We ran DFT (PBEsol) on CoNi4Si10 (Immm) (+2% biaxial strain in the (010) plane) (remark: doubtful: the average over energy may be far from the value at the Fermi level itself, and can even change the other way) and found that its density of states N(E) averaged over approximately EF ± 0.4 eV is 0.228 states/eV per atom.

When CuO2 (Fd-3m) (at 2 GPa) is calculated with PBE+U, the density of states N(E) averaged over approximately EF ± 0.4 eV is 0.748 states/eV per atom, the spin polarisation in the vicinity of the Fermi level is 76.66 % and the largest local magnetic moment (spin contribution) is 0.473 μ_B.

When NbO6RuSr2 (P4/mbm) is calculated with DFT (PBEsol), the density of states N(E) averaged over approximately EF ± 0.4 eV is 0.283 states/eV per atom, the spin polarisation in the vicinity of the Fermi level is -36.85 %, the largest local magnetic moment (spin contribution) is 0.851 μ_B and the ΔE vs. I4/m order is 30.70 meV/atom.

When ordered Mg0.5Cd1.5CuO3 (P3m1) (+1.6% biaxial strain in the (0001) plane, other dimensions held) is calculated with DFT (PBEsol), the density of states N(E) averaged over approximately EF ± 0.4 eV is 0.305 states/eV per atom, the E_strained − E_unstrained is 4.493 meV/atom and the average in-plane stress (σxx + σyy)/2 (tensile > 0) is 3.590 GPa.

We ran DFT (PBEsol) on Co3RuSi8 (Cmmm) and found that its density of states N(E) averaged over approximately EF ± 0.4 eV is 0.418 states/eV per atom.

When Ge4PbSi4Sn3 (Cm) (-1% uniaxial strain along [010]) is calculated with rev-vdW-DF2, the density of states N(E) averaged over approximately EF ± 0.4 eV is 0.067 states/eV per atom.

When B2NSb (Imm2) (on the lattice of B2NAs) is calculated with rev-vdW-DF2 (remark: doubtful), the density of states N(E) averaged over approximately EF ± 0.4 eV is 0.213 states/eV per atom.

We ran DFT (r2SCAN) on C5GeSi4Sn2 (P3m1) and found that its density of states N(E) averaged over approximately EF ± 0.4 eV is 0.139 states/eV per atom.

When Ag9AuBiIn (Pm) is calculated with DFT (PBE), the density of states N(E) averaged over approximately EF ± 0.4 eV is 0.277 states/eV per atom.

We ran DFT (PBE) on ordered Hf0.25Zr0.75Si2 (Amm2) and found that its density of states N(E) averaged over approximately EF ± 0.4 eV is 0.240 states/eV per atom.

When TiSnS4 (Cm) (-1% biaxial strain in the (100) plane) is calculated with PBE+D3(BJ), the density of states N(E) averaged over approximately EF ± 0.4 eV is 0.190 states/eV per atom, the E_strained − E_unstrained is 1.926 meV/atom and the average in-plane stress (σxx + σyy)/2 (tensile > 0) is -1.427 GPa.

When CoFe3Ni4Pt4 (Pmm2) (+2% uniaxial strain along [100]) is calculated with DFT (PBE), the density of states N(E) averaged over approximately EF ± 0.4 eV is 0.945 states/eV per atom, the spin polarisation in the vicinity of the Fermi level is -53.59 %, the largest local magnetic moment (spin contribution) is 3.090 μ_B, the E_strained − E_unstrained is 2.751 meV/atom and the applied uniaxial stress (σ > 0 for tension) is 3.360 GPa.

When hexagonal FeGe (P6/mmm) (no spin) is calculated with WC (remark: doubtful), the density of states N(E) averaged over approximately EF ± 0.4 eV is 1.567 states/eV per atom.

We ran r²SCAN+rVV10 on AsAl3B2N6 (P3m1) (at 6 GPa) (remark: doubtful) and found that its density of states N(E) averaged over approximately EF ± 0.4 eV is 0.188 states/eV per atom.

When TaSi5C6 (P3m1) is calculated with DFT (PBEsol), the density of states N(E) averaged over approximately EF ± 0.4 eV is 0.180 states/eV per atom.

We ran DFT-LDA on Au2PdPt (P2/m) (+0.75% uniaxial strain along [100]) (remark: doubtful: the average over energy may be far from the value at the Fermi level itself, and can even change the other way) and found that its density of states N(E) averaged over approximately EF ± 0.4 eV is 0.630 states/eV per atom.

When Mo2N3Ta (P-6m2) is calculated with r²SCAN+D3(BJ)-ATM, the density of states N(E) averaged over approximately EF ± 0.4 eV is 0.392 states/eV per atom.

When Fe3Ni8Pt (Pmmm) is calculated with DFT (PBEsol), the density of states N(E) averaged over approximately EF ± 0.4 eV is 0.904 states/eV per atom, the spin polarisation in the vicinity of the Fermi level is -55.44 % and the largest local magnetic moment (spin contribution) is 2.895 μ_B.

We ran DFT (PBEsol) on C2SiW (P3m1) (+0.75% biaxial strain in the (0001) plane) and found that its density of states N(E) averaged over approximately EF ± 0.4 eV is 0.338 states/eV per atom, its E_strained − E_unstrained is 1.790 meV/atom and its average in-plane stress (σxx + σyy)/2 (tensile > 0) is 3.292 GPa.

We ran DFT-LDA on GaSb11 (Cm) (remark: doubtful) and found that its density of states N(E) averaged over approximately EF ± 0.4 eV is 0.328 states/eV per atom.

We ran rVV10 on Ge3Ga2Te6 (R3m) (+2% biaxial strain in the (0001) plane) and found that its density of states N(E) averaged over approximately EF ± 0.4 eV is 0.345 states/eV per atom.

We ran PBE+D3(BJ) on MoNbReS8W (Pmm2) and found that its density of states N(E) averaged over approximately EF ± 0.4 eV is 0.357 states/eV per atom.

We ran DFT (PBEsol) on AlCNbTi (P3m1) and found that its density of states N(E) averaged over approximately EF ± 0.4 eV is 0.363 states/eV per atom and its ΔE vs. P-3m1 order is -9.555 meV/atom.

We ran DFT (PBEsol) on Ba2Cu3O7Sc (Pmmm) (at 4 GPa) and found that its density of states N(E) averaged over approximately EF ± 0.4 eV is 0.272 states/eV per atom.